| compound | system | theory | remark | result |
|---|---|---|---|---|
| thermal ALD of Cu on Cu(111) from [CuCl]3, then SiH(CH3)3 | doses: 10 Pa for 2 s then 100 Pa for 10 s, with 5 s purges | a mean-field microkinetic model on r2SCAN+rVV10//rev-vdW-DF2 (worse than guessing on published processes) | this model missed its lab check; growth may be false or begin too cold, as the functionals may put it too far downhill; unlimited, CVD-like growth from an endless supply of gas; growth counts as unlimited only by its amount, and may be saturated | net Cu GPC at 400 °C 53 atoms/nm² |
| thermal ALD of CuAl2 on Al-terminated θ-CuAl2(001) from Cu(P(CH3)3)(acac), then Al(CH3)3, then H2 | doses: 10 Pa for 2 s then 100 Pa for 10 s then 100 Pa for 10 s, with 5 s purges, acac: acetylacetonate | a mean-field microkinetic model on rev-vdW-DF2 (worse than guessing on published processes) | this model missed its lab check; the precursor already loosens a ligand as it lands; the model has no sink for the precursor's carbon, so any that stays limits growth; saturation is unsure, as dense layers rebuild the surface; no growth of CuAl2, with solid Al2O3 favoured; that may be false, as this functional puts deposition too far uphill; not yet steady | net Cu GPC at 100 °C 0.0064 atoms/nm² |